bare W(110), H2O adsorbed on a full inhibitor layer of pyrrole (bound by pyrrole → C4H4N* + ½ H2; 4.7 per nm²), 1.48 nm² cell; transition-state theory on rev-vdW-DF2//r2SCAN+rVV10 (remark: r2SCAN+rVV10 missed its lab check on layers' densities and losses); Arrhenius desorption activation energy of the intact molecule at 250 °C 0.33 eV; lg(k_des/s⁻¹), molecular desorption, T = 150 °C 11.2; lg(k_des/s⁻¹), molecular desorption, T = 250 °C 12.0; lg(k_des/s⁻¹), molecular desorption, T = 350 °C 12.5; lg(k_des/s⁻¹), molecular desorption, T = 450 °C 12.8
amorphous HfO2 with 6.7 OH/nm², reaction O-H* + Y(MeCp)3 → O-Y(MeCp)2* + MeCpH (Y(MeCp)3 = tris(methylcyclopentadienyl)yttrium) at a full inhibitor layer of (dimethylamino)trimethylsilane (bound by SiMe3(NMe2) + H* → SiC3H9* + C2H7N; 2.5 per nm²), in-plane cell area 1.19 nm², pressure of the gas 10 Pa; transition-state theory on r2SCAN+rVV10 (remark: not checked against measurements; a surface atom is drawn up, over an unknown barrier; an unconfirmed saddle; one patch of a glass that a learned potential made; with estimated vibrations); Arrhenius activation energy at 250 °C, relative to the adsorbed state 2.43 eV; log₁₀ of the Arrhenius prefactor for the surface reaction starting from the adsorbed state, in s⁻¹, at 250 °C 11.1; common logarithm of the forward reaction rate coefficient (per second, from the adsorbed state) at 250 °C -12.4; log10 of the rate constant of the reverse reaction in s⁻¹ at 250 °C 7.5; log10 of the probability of reaction per gas-surface collision at 250 °C -23.1
RuO2 (110), bare, reaction HfCl4 → HfCl3* + Cl* at a full inhibitor layer of aniline (bound by aniline → C6H6N* + H*; 1.7 per nm²), in-plane cell area 1.18 nm², pressure of the gas 10 Pa; transition-state theory on optB88-vdW//r2SCAN+rVV10 (remark: not checked against measurements; an unconfirmed saddle; its electronic state is in doubt; r2SCAN+rVV10's magnetism here may be an artefact; the inhibitors move aside, over an unknown barrier; the product can fall back, so it assumes a further step that takes 1 s; with estimated vibrations); log10(r_net / s⁻¹) per site at 150 °C, competing reactions neglected 2.0; log10(r_net / s⁻¹) per site at 250 °C, competing reactions neglected 1.6; log10(r_net / s⁻¹) per site at 350 °C, competing reactions neglected 1.4
hydroxylated (-111) surface of monoclinic ZrO2, with 4.5 bridging OH groups per nm², reaction O-H* + Ru(cymene)(chd) → O-Ru(cymene)(chd·H)* (Ru(cymene)(chd) = (1,3-cyclohexadiene)(p-cymene)ruthenium), in-plane cell area 1.33 nm², pressure of the gas 10 Pa; transition-state theory on ωB97M-V//r2SCAN+rVV10 (remark: r2SCAN+rVV10 missed its lab check on sticking probabilities; a lower path may exist; the saddle may be that of another motion; with estimated vibrations); common logarithm of the forward reaction rate coefficient (per second, from the adsorbed state) at 250 °C 2.5